DFT (PBEsol) run on ZrSiN2O in Cc finished: heat of formation = -1.90 eV per atom
r2SCAN meta-GGA run on AlIn2GaAs4 in P-42m finished: heat of formation = -0.45 eV per atom
DFT (PBE) run on BaSrNiWO6 in F-43m finished: heat of formation = -2.36 eV per atom
LAK run on Hg2SiO4 in Fddd (remark: doubtful: it includes the strain energy of another functional's geometry) finished: heat of formation = -1.48 eV per atom
WC run on HgInGaTe4 in I-4 finished: heat of formation = -0.27 eV per atom
PET-OMat-S (machine-learned potential) run on AlGa5P6 in P31m finished: heat of formation = -0.45 eV per atom
PBE+D3(BJ) run on YTaSe2S4 in Pm finished: heat of formation = -1.04 eV per atom
PW91 run on trigonal Ti2C in R-3m (remark: doubtful: it includes the strain energy of another functional's geometry) finished: heat of formation = -0.69 eV per atom
PET-OMat-S (machine-learned potential) run on rock-salt LaSb in Fm-3m finished: heat of formation = -1.27 eV per atom; vs lab value: formation enthalpy = -70.8 kcal/mol (NaCl type)
PBE+D3(BJ) run on SbI3F8 in P-1 finished: heat of formation = -1.70 eV per atom
DFT (PBE) run on Hf2GeSi3N8 in Cm (remark: doubtful) finished: heat of formation = -0.70 eV per atom
DFT (PBEsol) run on CuTiO2 in R-3m finished: heat of formation = -2.03 eV per atom